Calculated properties

amorphous In-Ga-Zn-O (In:Ga:Zn = 2:1:1), O atom (neighbours Zn at 2.06 Å (which has 4 O), In at 2.11 Å (5 O), In at 2.12 Å (5 O), In at 2.40 Å (6 O); 3.09 Å from the defect) at an O vacancy (charge +1; the missing O was bonded to 3 In and 1 Zn; nearest metals In at 2.1 Å, Zn at 2.2 Å, In at 2.3 Å, In at 2.5 Å and Ga at 3.3 Å) by DFT-r2SCAN (remark: a learned potential made the glass; it may ionize in a larger cell; this form is never the stable one in HSE06) -> net s spin on the atom (in its PAW sphere) 0.006 electrons, net p spin on the atom (in its PAW sphere) 0.037 electrons
Ir adatom on a free-standing 1T-SnS2 monolayer containing a single top-layer S vacancy, TS for passing through the sheet by r²SCAN+rVV10 -> height above the sheet's mid-plane 0.52 Å, Bader charge of Ir -0.25 e, Hirshfeld moment of Ir 0.15 μB, net spin moment 1 μB, shortest Ir-S distance 2.28 Å, shortest Ir-Sn distance 2.54 Å
tungsten disilicide (WSi2) (space group #139), freestanding 1.95-nm-thick (001)-oriented thin film, [010] transport at 300 K, 15 atomic layers, two Si-terminated surfaces with an as-cut outer Si–W interlayer distance of 1.29 Å by PBEsol + non-self-consistent spin-orbit coupling on rescaled r²SCAN geometries (remark: not checked against measurements) -> ballistic conductance per width (Fermi level shifted by -0.2 eV) 8.94 G₀/nm, ballistic conductance per width (Fermi level shifted by -0.1 eV) 6.46 G₀/nm, ballistic conductance per width (Fermi level shifted by +0.1 eV) 7.06 G₀/nm, ballistic conductance per width (Fermi level shifted by +0.2 eV) 8.82 G₀/nm
N2H4/Ir(111) adsorption system by detailed balance with unit sticking on rev-vdW-DF2 (remark: this method missed its lab check on binding energies) -> log10 of the desorption rate constant in s⁻¹ (200 °C) -0.2, log10 of the desorption rate constant in s⁻¹ (300 °C) 2.8, log10 of the desorption rate constant in s⁻¹ (400 °C) 4.9
CH3C(CH)CHC(CH2)CH3/Ru(0001) adsorption system by rev-vdW-DF2 (remark: this method missed its lab check) -> formation energy (against CH4(g) and H2(g)) 4.12 eV
gas-phase CO⁺ formation via e⁻ + MnCl(CO)2 → MnCl(CO) + CO⁺ + 2e⁻ by ωB97M-V//ωB97X-D3(BJ) (remark: not checked against measurements) -> thermochemical threshold energy at 0 K 14.82 eV
orthorhombic Pbca (antipolar) HfO2 doped with Sn at a 6.25% cation-site fraction and made O-deficient by uncompensated vacancies on 3.12% of O sites, fully relaxed Hf30Sn2O62 supercell, one special quasi-random structure by DFT-r2SCAN (remark: not checked against measurements) -> shortest edge of the pseudocubic cell 4.989 Å, middle edge of the pseudocubic cell 5.088 Å, longest edge of the pseudocubic cell 5.236 Å
rutile TiO2 (space group P42/mnm), Ni on Ti's site, with the pure elements as reservoirs by r²SCAN with HSE06 band edges (remark: not checked against measurements) -> formation energy with Fermi level in mid gap 6.95 eV, most stable charge with Fermi level in mid gap -2 e